First-principles data

We ran binary-encounter-Bethe (BEB) theory on G0W0 levels//ωB97X-D3(BJ) on gaseous 4-MeC6H4NH2 (name: 4-methylaniline) (remark: not checked against measurements) and found that its total electron-impact ionization cross section at 8 eV is 0.0553 Å², its total electron-impact ionization cross section at 10 eV is 0.673 Å², its total electron-impact ionization cross section at 12 eV is 1.57 Å², its total electron-impact ionization cross section at 15 eV is 3.63 Å², its total electron-impact ionization cross section at 20 eV is 7.87 Å² and its total electron-impact ionization cross section at 30 eV is 14.1 Å².
When gaseous GaH2(OH2) (name: aquadihydridogallium) is calculated with binary-encounter-Bethe (BEB) theory on G0W0 levels//ωB97X-D3(BJ) (remark: not checked against measurements), the total electron-impact ionization cross section at 8 eV is 0.185 Å², the total electron-impact ionization cross section at 10 eV is 0.584 Å², the total electron-impact ionization cross section at 12 eV is 1.12 Å², the total electron-impact ionization cross section at 15 eV is 2.00 Å², the total electron-impact ionization cross section at 20 eV is 3.42 Å² and the total electron-impact ionization cross section at 30 eV is 5.33 Å².
When gaseous Mo(PhEt) (name: (ethylbenzene)molybdenum) is calculated with binary-encounter-Bethe (BEB) theory on Hartree-Fock orbitals with an ωB97M-V threshold (remark: not checked against measurements), the total electron-impact ionization cross section at 8 eV is 1.67 Å² and the total electron-impact ionization cross section at 10 eV is 3.46 Å².
When gaseous InMe(AsH3) (name: (arsine)(methyl)indium) is calculated with binary-encounter-Bethe (BEB) theory on G0W0 levels//ωB97X-D3(BJ) (remark: not checked against measurements), the total electron-impact ionization cross section at 8 eV is 0.264 Å², the total electron-impact ionization cross section at 10 eV is 0.955 Å², the total electron-impact ionization cross section at 12 eV is 1.88 Å², the total electron-impact ionization cross section at 15 eV is 3.90 Å², the total electron-impact ionization cross section at 20 eV is 7.14 Å² and the total electron-impact ionization cross section at 30 eV is 11.2 Å².
We ran binary-encounter-Bethe (BEB) theory on G0W0 levels//ωB97X-D3(BJ) on gaseous Ir(PF3)2 (name: bis(trifluorophosphine)iridium) (remark: not checked against measurements) and found that its total electron-impact ionization cross section at 8 eV is 0.00171 Å², its total electron-impact ionization cross section at 10 eV is 0.526 Å², its total electron-impact ionization cross section at 12 eV is 1.54 Å², its total electron-impact ionization cross section at 15 eV is 3.03 Å², its total electron-impact ionization cross section at 20 eV is 6.00 Å² and its total electron-impact ionization cross section at 30 eV is 11.5 Å².
We ran binary-encounter-Bethe (BEB) theory on Hartree-Fock orbitals with an ωB97M-V threshold on gaseous Cr(CO)5(CNMe) (name: pentacarbonyl(methyl isocyanide)chromium) (remark: not checked against measurements; its ionization threshold is unsure) and found that its total electron-impact ionization cross section at 8 eV is 0.149 Å², its total electron-impact ionization cross section at 10 eV is 0.764 Å², its total electron-impact ionization cross section at 12 eV is 1.40 Å², its total electron-impact ionization cross section at 15 eV is 2.32 Å², its total electron-impact ionization cross section at 20 eV is 5.42 Å² and its total electron-impact ionization cross section at 30 eV is 12.4 Å².
When gaseous Ru(CO)(NH3) (name: ammine(carbonyl)ruthenium) is calculated with binary-encounter-Bethe (BEB) theory on Hartree-Fock orbitals with an ωB97M-V threshold (remark: not checked against measurements), the total electron-impact ionization cross section at 8 eV is 0.320 Å².
When gaseous Co(CO)2(NO)(N2) (name: dicarbonyl(dinitrogen)(nitrosyl)cobalt) is calculated with binary-encounter-Bethe (BEB) theory on Hartree-Fock orbitals with an ωB97M-V threshold (remark: not checked against measurements; its ionization threshold is unsure; spin-contaminated), the total electron-impact ionization cross section at 8 eV is 0.00671 Å², the total electron-impact ionization cross section at 10 eV is 0.297 Å², the total electron-impact ionization cross section at 12 eV is 0.700 Å², the total electron-impact ionization cross section at 15 eV is 1.28 Å² and the total electron-impact ionization cross section at 20 eV is 2.68 Å².
We ran binary-encounter-Bethe (BEB) theory on G0W0 levels//ωB97X-D3(BJ) on gaseous Ta(NMe2)2 (name: bis(dimethylamido)tantalum) (remark: not checked against measurements) and found that its total electron-impact ionization cross section at 8 eV is 1.61 Å², its total electron-impact ionization cross section at 10 eV is 3.32 Å², its total electron-impact ionization cross section at 12 eV is 5.04 Å², its total electron-impact ionization cross section at 15 eV is 7.75 Å², its total electron-impact ionization cross section at 20 eV is 12.9 Å² and its total electron-impact ionization cross section at 30 eV is 19.6 Å².
We ran binary-encounter-Bethe (BEB) theory on Hartree-Fock orbitals with an ωB97M-V threshold on gaseous TiCp(OH)2 (name: (cyclopentadienyl)dihydroxotitanium) (remark: not checked against measurements) and found that its total electron-impact ionization cross section at 8 eV is 0.0610 Å², its total electron-impact ionization cross section at 10 eV is 0.366 Å², its total electron-impact ionization cross section at 12 eV is 1.11 Å², its total electron-impact ionization cross section at 15 eV is 2.54 Å² and its total electron-impact ionization cross section at 20 eV is 5.94 Å².
We ran binary-encounter-Bethe (BEB) theory on G0W0 levels//ωB97X-D3(BJ) on gaseous GaH2(PH3) (name: dihydrido(phosphine)gallium) (remark: not checked against measurements) and found that its total electron-impact ionization cross section at 8 eV is 0.321 Å², its total electron-impact ionization cross section at 10 eV is 0.787 Å², its total electron-impact ionization cross section at 12 eV is 1.48 Å², its total electron-impact ionization cross section at 15 eV is 2.69 Å², its total electron-impact ionization cross section at 20 eV is 5.01 Å² and its total electron-impact ionization cross section at 30 eV is 7.79 Å².
We ran binary-encounter-Bethe (BEB) theory on Hartree-Fock orbitals with an ωB97M-V threshold on gaseous Cu(acac)(CNMe) (name: (acetylacetonato)(methyl isocyanide)copper) (remark: not checked against measurements; its ionization threshold is unsure) and found that its total electron-impact ionization cross section at 8 eV is 0.0560 Å².
When gaseous Zr(NH2)(NMe2) (name: amido(dimethylamido)zirconium) is calculated with binary-encounter-Bethe (BEB) theory on G0W0 levels//ωB97X-D3(BJ) (remark: not checked against measurements; a ground state's spin is unsure; spin-contaminated), the total electron-impact ionization cross section at 8 eV is 1.38 Å², the total electron-impact ionization cross section at 10 eV is 2.69 Å², the total electron-impact ionization cross section at 12 eV is 4.13 Å², the total electron-impact ionization cross section at 15 eV is 6.29 Å², the total electron-impact ionization cross section at 20 eV is 10.0 Å² and the total electron-impact ionization cross section at 30 eV is 14.7 Å².
We ran binary-encounter-Bethe (BEB) theory on G0W0 levels//ωB97X-D3(BJ) on gaseous MnCp(CO)(PH3) (name: carbonyl(cyclopentadienyl)(phosphine)manganese) (remark: not checked against measurements; a ground state's spin is unsure) and found that its total electron-impact ionization cross section at 8 eV is 0.356 Å², its total electron-impact ionization cross section at 10 eV is 1.29 Å², its total electron-impact ionization cross section at 12 eV is 2.45 Å², its total electron-impact ionization cross section at 15 eV is 4.90 Å², its total electron-impact ionization cross section at 20 eV is 10.0 Å² and its total electron-impact ionization cross section at 30 eV is 17.5 Å².
We ran binary-encounter-Bethe (BEB) theory on G0W0 levels//ωB97X-D3(BJ) on gaseous Nb(OMe) (name: methoxoniobium) (remark: not checked against measurements) and found that its total electron-impact ionization cross section at 8 eV is 0.666 Å², its total electron-impact ionization cross section at 10 eV is 1.87 Å², its total electron-impact ionization cross section at 12 eV is 3.06 Å², its total electron-impact ionization cross section at 15 eV is 4.67 Å², its total electron-impact ionization cross section at 20 eV is 7.11 Å² and its total electron-impact ionization cross section at 30 eV is 9.98 Å².
We ran binary-encounter-Bethe (BEB) theory on G0W0 levels//ωB97X-D3(BJ) on gaseous Sn(acac) (name: (acetylacetonato)tin) (remark: not checked against measurements) and found that its total electron-impact ionization cross section at 8 eV is 0.789 Å², its total electron-impact ionization cross section at 10 eV is 1.55 Å², its total electron-impact ionization cross section at 12 eV is 2.69 Å², its total electron-impact ionization cross section at 15 eV is 4.65 Å², its total electron-impact ionization cross section at 20 eV is 8.83 Å² and its total electron-impact ionization cross section at 30 eV is 14.7 Å².